With rev-vdW-DF2//r²SCAN+rVV10, we obtain for the reaction [C2H5O]* + MoCl5 → Cl* + [C2H5O]MoCl4 at a full inhibitor layer of ethanol (bound by EtOH → C2H5O* + ½ H2; 5.7 per nm²) on bare ruthenium(0001) (supercell area of 1.57 nm²) (remark: not checked against measurements; a lower path may exist; from a constrained structure, not a true saddle; the products lie above the transition state; the top may be a constrained point on the way into the layer) a transition-state energy (relative to the separated reactants) of -0.49 eV.
Calculations on the reaction Si-O + HBr → Si-Br + H-O of one molecule with one Si-O bond in methyl-terminated OSG (SiCOH) with Me/Si = 1.0 (Si22C22O33H66 cell) (one 1.65 Å bond chosen for a low-energy final state, first coordination shell 3 O + 1 C around the attacked Si and 2 Si around the leaving O, whose bond angle is 128°) with r²SCAN on r²SCAN+rVV10 geometries (remark: barely checked against measurements; the glass is a bond-switching model; probably about 0.2 eV too low, to judge by coupled cluster on molecules) yield a transition-state energy (relative to the free gas and the empty glass) of 1.37 eV and an activation barrier (from the molecule's lowest state beside the bond) of 1.26 eV.